First-principles data

complexation reaction [Al(C3H2O4)(H2O)4]⁺ + C3H2O4²⁻ → [Al(C3H2O4)2(H2O)2]⁻ + 2 H2O in water, ligand, in any protonation state: malonate | ωB97M-V/SMD//B3LYP-D4 with 12 explicit outer waters (remark: this method missed its lab check; the method's mean absolute error on like measurements is 1.8 log units) | log10 of the binding constant at 25 °C 8.3 | standard Gibbs energy of reaction at 25 °C -47.1 kJ/mol
solution-phase equilibrium C2H7NO + [Zn(C2H7NO)(H2O)4]²⁺ ⇌ [Zn(C2H7NO)2(H2O)2]²⁺ + 2 H2O (solvent: water), ligand, in any protonation state: ethanolamine | ωB97M-V/SMD//B3LYP-D4 with 12 explicit outer waters (remark: this method missed its lab check; the method's mean absolute error on like measurements is 1.8 log units) | log10 of the binding constant at 25 °C 3.4 | standard Gibbs energy of reaction at 25 °C -19.1 kJ/mol
[Ru(H2O)6]³⁺(aq) + C3H6NO2⁻(aq) ⇌ [Ru(C3H6NO2)(H2O)4]²⁺(aq) + 2 H2O, ligand, in any protonation state: β-alaninate | ωB97M-V/SMD//B3LYP-D4 with no outer waters (remark: this method missed its lab check; the method's mean absolute error on like measurements is 8.1 log units) | log10 of the binding constant at 25 °C 29.3 | standard Gibbs energy of reaction at 25 °C -167.0 kJ/mol
the aqueous equilibrium [CoCl(H2O)5]²⁺ + Cl⁻ ⇌ [CoCl2(H2O)4]⁺ + H2O | r²SCAN-D4/SMD//B3LYP-D4 with 12 explicit outer waters (remark: the same calculation in ωB97M-V/SMD missed its lab check; the method's mean absolute error on like measurements is 1.9 log units) | log10 of the binding constant at 25 °C -0.6
[Cu(CH2N5)(H2O)5]⁺(aq) + CH2N5⁻(aq) ⇌ [Cu(CH2N5)2(H2O)3](aq) + 2 H2O, ligand, in any protonation state: 5-aminotetrazolate | LC-ωPBE-D3(BJ)/SMD//B3LYP-D4 with no outer waters (remark: the same calculation in ωB97M-V/SMD missed its lab check; the method's mean absolute error on like measurements is 8.8 log units) | log10 of the binding constant at 25 °C 9.7
the aqueous equilibrium [Ca(H2O)9]²⁺ + C2H4NO2⁻ ⇌ [Ca(C2H4NO2)(H2O)5]⁺ + 4 H2O, ligand, in any protonation state: glycinate | PBE0-D3(BJ)/SMD//B3LYP-D4 with no outer waters (remark: the same calculation in ωB97M-V/SMD missed its lab check; the method's mean absolute error on like measurements is 8.8 log units) | log10 of the binding constant at 25 °C 10.6
the aqueous equilibrium [Cu(H2O)4]⁺ + SO4²⁻ ⇌ [Cu(SO4)(H2O)2]⁻ + 2 H2O, ligand, in any protonation state: sulfate | r²SCAN-D4/SMD//B3LYP-D4 with 12 explicit outer waters (remark: the same calculation in ωB97M-V/SMD missed its lab check; the method's mean absolute error on like measurements is 1.9 log units) | log10 of the binding constant at 25 °C 3.7
the aqueous equilibrium [Co(H2O)6]²⁺ + H2PO2⁻ ⇌ [Co(H2PO2)(H2O)5]⁺ + H2O, ligand, in any protonation state: hypophosphite | r²SCAN-D4/SMD//B3LYP-D4 with no outer waters (remark: the same calculation in ωB97M-V/SMD missed its lab check; the method's mean absolute error on like measurements is 8.8 log units) | log10 of the binding constant at 25 °C 6.8
conversion of aqueous [Cu(H2O)4]⁺ and C2F3O2⁻ into dissolved [Cu(C2F3O2)(H2O)3] plus H2O, ligand, in any protonation state: trifluoroacetate | ωB97M-V/C-PCM//B3LYP-D4 with no outer waters (remark: the same calculation in ωB97M-V/SMD missed its lab check) | log10 of the binding constant at 25 °C 2.7
[Pd(H2O)4]²⁺ + Cl⁻ = [PdCl(H2O)3]⁺ + H2O in aqueous solution | ωB97M-V/SMD//B3LYP-D4 with 12 explicit outer waters (remark: this method missed its lab check; the method's mean absolute error on like measurements is 1.8 log units; a structure keeps a stray imaginary mode) | log10 of the binding constant at 25 °C 5.0 | standard Gibbs energy of reaction at 25 °C -28.4 kJ/mol
complex formation step CH5N + [Ga(H2O)6]³⁺ ⇌ [Ga(CH5N)(H2O)5]³⁺ + H2O in aqueous medium, ligand, in any protonation state: methylamine | r²SCAN-D4/SMD//B3LYP-D4 with no outer waters (remark: the same calculation in ωB97M-V/SMD missed its lab check; the method's mean absolute error on like measurements is 8.8 log units) | log10 of the binding constant at 25 °C 6.7
aqueous-phase ligand exchange between [PbF2(H2O)] and F⁻ yielding [PbF3]⁻ + H2O | r²SCAN-D4/SMD//B3LYP-D4 with 12 explicit outer waters (remark: the same calculation in ωB97M-V/SMD missed its lab check; the method's mean absolute error on like measurements is 1.9 log units) | log10 of the binding constant at 25 °C 0.5